Simulation summary

Task: estimate the r2SCAN+rVV10 result for a stepped Al(100) surface with a single Bi adatom at a close-packed step (remark: this method missed its lab check on barriers).
Answer: diffusion barrier for hops on the terrace above the step 0.649 eV, ledge diffusion barrier, hopping at the foot of the step 0.376 eV, interlayer hopping barrier Ea, upper step edge → lower terrace 0.896 eV, EES (hopping), descent saddle relative to terrace saddle 0.247 eV, Eex for descent of the step (from the upper edge) 1.069 eV and Ehrlich-Schwoebel (ES) barrier, exchange mechanism, as descent saddle minus terrace saddle 0.421 eV

Q: What does RPBE give for one In adatom at the A step of Co(0001), the step with a square microfacet (remark: the same calculation in r2SCAN+rVV10 missed its lab check on barriers)?
A: The diffusion barrier for hops on the terrace above the step is 0.010 eV, the ledge diffusion barrier, hopping at the foot of the step is 0.119 eV, the interlayer hopping barrier Ea, upper step edge → lower terrace is 0.305 eV, the EES (hopping), descent saddle relative to terrace saddle is 0.295 eV, the Eex for descent of the step (from the upper edge) is 0.721 eV and the Ehrlich-Schwoebel (ES) barrier, exchange mechanism, as descent saddle minus terrace saddle is 0.711 eV.

Q: What does RPBE give for a single Sb adatom at a B step (with a triangular microfacet) of Rh(111) (remark: the same calculation in r2SCAN+rVV10 missed its lab check on barriers)?
A: The diffusion barrier for hops on the terrace above the step is 0.224 eV, the ledge diffusion barrier, hopping at the foot of the step is 0.547 eV, the interlayer hopping barrier Ea, upper step edge → lower terrace is 0.620 eV, the EES (hopping), descent saddle relative to terrace saddle is 0.487 eV, the Eex for descent of the step (from the upper edge) is 0.492 eV and the Ehrlich-Schwoebel (ES) barrier, exchange mechanism, as descent saddle minus terrace saddle is 0.358 eV.

Task: estimate the r2SCAN+rVV10 result for a single Fe adatom at a B step (with a triangular microfacet) of Hf(0001) (remark: this method missed its lab check on barriers; the adatom is metastable, as it's lower once it enters or rearranges the surface; functionals disagree on its spin; the slab's magnetism may be an artefact).
Answer: diffusion barrier for hops on the terrace above the step 0.079 eV, ledge diffusion barrier, hopping at the foot of the step 0.220 eV, interlayer hopping barrier Ea, upper step edge → lower terrace 1.136 eV and EES (hopping), descent saddle relative to terrace saddle 1.092 eV